Ge3Mg4Sr (space group P4/mmm) by HSE06 -> electronic DOS in a window of about ±0.2 eV centered on the Fermi energy 0.080 states/eV per atom